{"formula": "PtSnCO6", "sg": "P2_1, no. 4", "xc": "r²SCAN+rVV10", "magnetic moment [μB/atom]": 0.0}
{"formula": "Sr2CrRuO6", "sg": "Fm-3m, no. 225", "xc": "DFT (r2SCAN)", "magnetic moment [μB/atom]": 0.0}
{"formula": "C16H8N4Se", "sg": "P2_1, no. 4", "xc": "r²SCAN+D4", "magnetic moment [μB/atom]": 0.0}
{"formula": "Sc2SbTe5", "sg": "C2/m", "xc": "r²SCAN+rVV10", "magnetic moment [μB/atom]": 0.0}
{"formula": "ZnScNb2N5", "sg": "P3m1", "xc": "DFT (r2SCAN)", "magnetic moment [μB/atom]": 0.0}
{"formula": "Cu3PdO4", "sg": "Cmmm, no. 65", "xc": "r²SCAN+U+rVV10", "remark": "the magnetic order is undecided", "magnetic moment [μB/atom]": 0.0}
{"formula": "SrCdHf2O6", "sg": "Pmn2_1, no. 31", "xc": "DFT (r2SCAN)", "magnetic moment [μB/atom]": 0.0}
{"formula": "Nb3N2", "sg": "Immm, no. 71", "xc": "DFT (r2SCAN)", "magnetic moment [μB/atom]": 0.0}
{"formula": "Zn4As2Se", "sg": "P-4, no. 81", "xc": "r²SCAN+rVV10", "magnetic moment [μB/atom]": 0.0}
{"formula": "SrZnGa2S5", "sg": "Pna2_1, no. 33", "xc": "DFT (r2SCAN)", "magnetic moment [μB/atom]": 0.0}
{"formula": "BaIn2BiSb", "sg": "R-3m, no. 166", "xc": "r²SCAN+rVV10", "magnetic moment [μB/atom]": 0.0}
{"formula": "ScTi4P5", "sg": "P63/mmc", "xc": "r²SCAN+rVV10", "magnetic moment [μB/atom]": 0.0}
{"formula": "KIrSi", "sg": "P4/nmm, no. 129", "xc": "r²SCAN+rVV10", "magnetic moment [μB/atom]": 0.0}
{"formula": "Mn4AlF15", "sg": "C2/c, no. 15", "xc": "r²SCAN+U", "magnetic moment [μB/atom]": 0.8}
{"formula": "Ti2FeCo2Sb3", "sg": "P3m1", "xc": "DFT (r2SCAN)", "magnetic moment [μB/atom]": 0.0}
{"formula": "Fe8Ga3O16", "sg": "Cmc2_1, no. 36", "xc": "r²SCAN+U", "remark": "the magnetic order is undecided", "magnetic moment [μB/atom]": 0.0}